## FeGa$_2$(PO$_4$)$_3$ (space group #5)
r2SCAN+U results
pressure derivative of the band gap: 17.6 meV/GPa
calculated dE_g/d ln V: -0.62 eV
calculated derivative of the smallest direct gap with respect to ln V: -0.63 eV
logarithmic volume derivative of the magnetic moment: 0.01
B: 35.0 GPa

## Mg$_6$ZnCrO$_8$ (space group #123)
r2SCAN+U results
m(Cr): 3.22 μB

## yellow-phase RbPbI$_3$
hybrid DFT (HSE06) results
calculated smallest direct band-gap energy E$_g$,dir: 3.20 eV
calculated energy gap including spin-orbit interaction: 2.44 eV
calculated spin-orbit-corrected direct band-gap energy: 2.49 eV

## K$_3$CmF$_8$ (space group #139)
DFT (r2SCAN) results
300 K effective density of valence-band states N$_V$: 6e+20 cm^-3
valence-band separation E$_{v1}$ − E$_{v2}$ within the VBM spin channel: 0.00 eV
E$_{VBM}$ − E$_{VBM}$(opposite spin): 0.34 eV

## SrRuRhAs2 (space group I-4m2)
DFT (r2SCAN) results
magnitude of the Ru quadrupole coupling constant: 5.68 MHz
highest nuclear quadrupole resonance frequency of ruthenium: 1.70 MHz
Rh-site V$_{zz}$: 2.58 ×10²¹ V/m²
EFG asymmetry (Rh): 0.00
As-site V$_{zz}$: 3.58 ×10²¹ V/m²
EFG asymmetry (As): 0.60

## FeS2O6 (space group P-1)
r2SCAN+U results
pressure derivative of the band gap: -18.6 meV/GPa
calculated dE_g/d ln V: 0.57 eV
calculated derivative of the smallest direct gap with respect to ln V: 0.56 eV
logarithmic volume derivative of the magnetic moment: 0.01
B: 30.7 GPa

## Ca$_2$Rh$_2$O$_7$ (space group #227)
hybrid DFT (HSE06) results
calculated band gap: 0.00 eV

## SrNiGeN (space group #129)
DFT (r2SCAN) results
interband ε$_2$ averaged over 800–2500 nm: 11